compound  space group  case  theory  result
SnCo₂Zr₂  Cmmm  -  DFT (PBEsol)  density of states within about 0.2 eV of the Fermi energy 0.909 states/eV per atom; shear modulus (VRH average) 49.95 GPa; VRH Young's modulus 133.1 GPa; ν_H 0.332; polycrystalline longitudinal elastic wave velocity v_l 4.930 km/s; transverse acoustic velocity v_T in polycrystalline form 2.471 km/s
Sn2AsTe  R3m  (11-20) surface, 8.2 Å film  r2SCAN+rVV10  density of states within about 0.2 eV of the Fermi energy 0.174 states/eV per atom